- reaction chd* → cyclo[CH2CHCHCHCHCH]* + H* on Ru/Si-terminated CsCl-type RuSi(110), chd: 1,3-cyclohexadiene: r2SCAN+rVV10//rev-vdW-DF2 (remark: not checked against measurements) ΔE_rxn (species adsorbed separately) 0.17 eV
- aqueous Zr(OH)3-OZr(OH)3 + H2SO4 reaction (Zr–O cleavage, ZrO2 cluster model), 3 additional explicit water molecules, 1 M preassociated etchant, incoming ligand binds to the metal first: PBE0-D3(BJ)/SMD//B3LYP-D4 (remark: this method missed its lab check; the metal has fewer neighbors than in many solids, so may react far more easily than its film; the metal may hold too few waters; ωB97M-V's barriers on metals are below measured ones; forms with a further bridge, which can be much lower, were left out) Gibbs free energy barrier at 25 °C (largest rise from the reactants or any preceding minimum) 42.7 kJ mol⁻¹, base-10 logarithm of the per-bond Eyring rate in s⁻¹ at 25 °C and a pre-associated etchant concentration of 1 mol L⁻¹ 5.3
- clean m-HfO2(-111), Si atom (in C3H9Si; bonded to 3 C, and to O of the surface) of reacted SiMe3(NHSiMe3) (split into C3H9Si (on O) and C3H10NSi (on Hf)), adsorbed at an areal density of 0.76/nm²: PBEsol ΔSCF on r2SCAN+rVV10 geometries (remark: not checked against measurements; other products may be lower) core-level Si 2p3/2 binding-energy shift (relative to Si bonded to N and 3 C in gaseous SiMe3(NHSiMe3)) 0.22 eV
- bare Cu2O(111), reaction Cu* + Hacnac(g) → Cu(acnac)* + H* (on O) (acnac = 4-iminopent-2-en-2-olate) at a top Cu atom (originally bonded to 1 O), 1.24 nm² cell: rev-vdW-DF2//r2SCAN+rVV10 (remark: not checked against measurements; its electronic state is in doubt) reaction energy of ligand uptake -1.12 eV
- Si0.5Ge0.5(100)-(2×1) slab whose dimer atoms each carry one H, reaction Si-H* + HfCl4 → Si-HfCl3* + HCl (ligand exchange on a hydrogen-ended surface), 1.22 nm² surface cell: rev-vdW-DF2//r2SCAN+rVV10 (remark: not checked against measurements; one random arrangement of the alloy) activation barrier relative to the adsorbed state 1.60 eV, saddle-point energy relative to the separated reactants 1.18 eV, reverse barrier from the adsorbed products 0.21 eV, overall barrier height, largest energy difference between any state and a later, higher one, counting desorption 1.75 eV
- gaseous InMe(SMe)⁻, anion of: (methanethiolato)(methyl)indium: ωB97M-V//ωB97X-D3(BJ) ground-state spin multiplicity (2S + 1) 1
- 6-atom Au cluster on single-layer hexagonal BN, unreacted on the surface: HSE06+D3(BJ)//r2SCAN+rVV10 (remark: the same calculation in r2SCAN+rVV10 missed its lab check) energy of the heaped or upright form less the flat-lying form 0.32 eV
- non-crystalline In–Ga–Zn oxide with [In]:[Ga]:[Zn] = 1:2:1, O atom (bonded to 2 Ga and 1 Zn; to 3 Ga and 1 Zn without the defect; 3.04 Å from the defect) at interstitial H (charge +1; as a hydroxyl; nearest metals Ga at 2.3 Å, Zn at 2.4 Å, Ga at 2.5 Å, Zn at 2.7 Å and Ga at 2.9 Å): r²SCAN (remark: such values missed their lab check; a learned potential made the glass) ¹⁷O NMR quadrupolar coupling parameter C_Q 2.77 MHz, asymmetry parameter of the nuclear quadrupole interaction 0.79